Calculated properties

1. ScZn₂ (P6₃/mmc): PBEsol volume 16.2 A^3/atom